Simulation summary

Crystal  Space group  Functional  Calculated least direct gap [eV]
CsSe₄S₅  P-1  HSE06  1.33